DFT results

According to rev-vdW-DF2//r2SCAN+rVV10, the etch step (*N)2SiF2 + HCl(g) → (*N)SiClF2 + *NH (HCl breaking the Si-N back bond; once the site has reacted with 1 HF) on a-Si$_3$N$_4$ surface at coverages of 4.3 nm⁻² for NH$_2$ and 4.3 nm⁻² for NH (reacting Si: initial d(Si-F) = 1.59, 1.60 Å, d(Si-N) = 1.71, 1.73 Å, 1.71 Å bond broken, 1.16 nm² supercell) (remark: r2SCAN+rVV10 missed its lab check on barriers; a higher saddle may lie on the way; a proton is already shared or passed in the adsorbed state; its edge-sharing tetrahedra may be unusually reactive; one patch of a glass that a learned potential made; one site of one small amorphous model; the saddle covers only a later part of the step; the saddle may be that of another motion; the surface is metastable, as it has a lower form) has an E(TS) − E(adsorbed reactants) of 1.47 eV.
According to HSE06 on r2SCAN+rVV10 geometries, the non-polar Pbcn phase of HfO$_2$ with 6.25% of the cations replaced by Sn (epitaxial constraint: polar phase (001), biaxial strain +2%, orientation of lowest energy for this phase, 1 SQS, Hf$_{30}$Sn$_2$O$_{64}$) (remark: not checked against measurements) has a highest occupied energy level vs. that of the ferroelectric Pca2_1 film, aligned on the anions of -0.10 eV and a CBM position referenced to the CBM of the polar Pca21 film, using anion alignment of -0.15 eV.
According to r2SCAN-D4//ωB97X-D3(BJ), the reactant complex of the gas-phase ligand exchange TaH2F3 + BH3 → TaH3F2 + BH2F (singlet) (remark: not checked against measurements) has a H$_{rel}$ (298 K, separated reactants as zero) of -196.3 kJ mol⁻¹.
At the harmonic transition-state theory on optB88-vdW//rev-vdW-DF2 level, the reaction CHNH* → HCN* + H* on Al-terminated D023-ZrAl3(110) (remark: the same calculation in rev-vdW-DF2 missed its lab check on barriers) shows a log₁₀ of the forward rate constant k$_f$ (s⁻¹) at 200 °C of 2.1, a log₁₀ of the forward rate constant k$_f$ (s⁻¹) at 300 °C of 4.1, a log₁₀ of the forward rate constant k$_f$ (s⁻¹) at 400 °C of 5.5 and a log10 of the backward rate constant in site⁻¹ s⁻¹ at 300 °C and unit coverages of 3.2.